Task: estimate the r2SCAN+rVV10 result for an isolated slab with 6 metal-atom layers built from bulk ferroelectric Pca21 Hf₀.₅Zr₀.₅O₂ in the (001) orientation ([001] polar axis, Hf and Zr on alternating atomic planes, adsorption of 2 H₂O per face plus transfer of 1 H⁺ from the positive to the negative face in each 26 Å² cell) (remark: not checked against measurements).
Answer: γ_surf (mean of both faces, relative to the crystal and free H2O at 0 K) -0.2 J/m^2, relative energy (references: bulk monoclinic P21/c and free H₂O, 0 K) -13.6 meV per cation and bulk energy difference ΔE, parent phase minus monoclinic (P21/c) phase 39.3 meV per cation

Task: estimate the r2SCAN+rVV10 result for a free-standing (112) slab of tetragonal (P42/nmc) ZrO₂ with 8 cation layers (Miller indices referred to a 3.6 × 3.6 × 5.2 Å cell, 1 HCl adsorbed per 37 Å² surface cell on each side) (remark: not checked against measurements; it may have no barrier to the lower form; only metastable).
Answer: γ_surf (mean of both faces, relative to the crystal and free HCl at 0 K) 0.8 J/m^2, relative energy (references: bulk monoclinic P21/c and free HCl, 0 K) 288.0 meV per cation, E_ads per HCl on the clean slab (negative if exothermic) -2.665 eV and excess energy over the most stable geometry identified for the same slab 49 meV per cation

Task: estimate the LDA on r2SCAN+rVV10 geometries result for an unsupported (001) nanosheet comprising 6 cationic layers of m-HfO₂ (P21/c) (exchange of one O for 2 F on both faces, 1 per face per 26 Å² cell) (remark: not checked against measurements).
Answer: γ_surf (mean of both faces, relative to the crystal and free HF and H2O at 0 K) 0.1 J/m^2, E_rel w.r.t. bulk monoclinic P21/c, HF(g) and H₂O(g) at 0 K 27.9 meV per cation, energy of the exchange reaction between the bare film and HF, evolving H₂O, per O replaced by 2 F (negative if exothermic) -3.104 eV and size of the vacuum-level shift from one face to the other 0.00 eV